GGA-PBE gives MgCdSe$_{2}$ (space group R3m) (-1% biaxial strain parallel to (10$\bar{1}$0)) a c lattice constant of 20.86 angstrom, a ρ of 4.366 g/cm3, an average nearest-neighbor distance of 2.608 angstrom, a d$_{min}$(Se–first shell) of 2.584 angstrom, a maximum first-shell bond length around selenium of 2.668 angstrom and a perpendicular strain ε$_{⊥}$ along the (10$\bar{1}$0) normal of 1.003 %.